{"formula": "gaseous CF3CN⁺", "case": "doublet, cation of: trifluoroacetonitrile", "xc": "ωB97X-D3(BJ)", "minimum C atomic spin population (Hirshfeld)": 0.01, "max. Hirshfeld spin on any one C atom": 0.36, "unpaired spin population on nitrogen from Hirshfeld analysis": 0.60}
{"formula": "gaseous C2F3", "case": "name: trifluorovinyl radical", "xc": "ωB97X-D3(BJ)", "minimum C atomic spin population (Hirshfeld)": 0.04, "max. Hirshfeld spin on any one C atom": 0.79}